Simulation summary

1. trigonal AcCrOsO6 (P312): r²SCAN+U Cr-projected spin moment magnitude from a calculation with spin-orbit coupling 2.31 Bohr magnetons, Os-projected spin moment magnitude from a calculation with spin-orbit coupling 0.82 Bohr magnetons